Computed values

* Pb₃Ba in R3̄m, no. 166: PBEsol N(E) within ~0.4 eV of EF 0.489 states/eV per atom
* InAlNSb in R3m, neutral In vacancy, 28-atom cell: PBEsol N(E) within ~0.4 eV of EF 0.193 states/eV per atom
* PtAs in P6₃/mmc, no. 194: PBEsol N(E) within ~0.4 eV of EF 0.486 states/eV per atom
* HfTi₂CN₂ in I4/mmm, no. 139, B_{C}, substitution level 1/5: vdW-DF-cx N(E) within ~0.4 eV of EF 0.361 states/eV per atom
* CoTi in P4/mmm, no. 123: RPBE N(E) within ~0.4 eV of EF 0.894 states/eV per atom, electron spin polarization in an energy window around EF 38.00 %, largest local magnetic moment (spin contribution) 1.023 Bohr magnetons
* LaNiBN in P4/nmm: r2SCAN N(E) within ~0.4 eV of EF 0.390 states/eV per atom
* Ni₂SrAs₂ in I4/mmm, no. 139, Va_{As}⁰, (001) biaxial strain ε = +3% (indexed on the ordered crystal's axes), 25 atoms per cell: r2SCAN N(E) within ~0.4 eV of EF 0.548 states/eV per atom
* NbTiCN in R3m, no. 160, Va_{Nb}⁰, supercell of 28 atoms: PBE N(E) within ~0.4 eV of EF 0.296 states/eV per atom
* NaSn2 in C2/m, Pb substituting for Sn (site 2 of 5), 1 in 16: r2SCAN (remark: doubtful) N(E) within ~0.4 eV of EF 0.135 states/eV per atom
* Ga4AlN3P2 in R3m, Si substituting for N (next to 1 Al and 3 Ga), 16.7% Si: PBE+D3 N(E) within ~0.4 eV of EF 0.091 states/eV per atom
* Ni₃Co₂Fe₃ in P4̄m2, no. 115: SCAN N(E) within ~0.4 eV of EF 0.654 states/eV per atom, electron spin polarization in an energy window around EF -56.65 %, largest local magnetic moment (spin contribution) 2.879 Bohr magnetons
* Zr4Al2CO in P-3m1: PBE N(E) within ~0.4 eV of EF 0.446 states/eV per atom
* Ti3Zn3N in Fd-3m: PBE N(E) within ~0.4 eV of EF 0.698 states/eV per atom
* hcp Al: PBEsol (remark: doubtful) N(E) within ~0.4 eV of EF 0.448 states/eV per atom
* NiCo₃Si₈ in Cmmm, no. 65, Ge_{Si} (next to 2 Co and 2 Ni), 12.5% Ge-doped: r2SCAN N(E) within ~0.4 eV of EF 0.258 states/eV per atom
* Pt in Fm-3m, Pd substituting for Pt, 1 in 27: LAK (remark: doubtful) N(E) within ~0.4 eV of EF 1.514 states/eV per atom